RuKO3 [Pn-3]; r2SCAN meta-GGA; ρ 4.44 g/cm3; signed distance to the hull of all other phases (positive above) 0 meV atom⁻¹; atomization energy per atom 4.55 eV per atom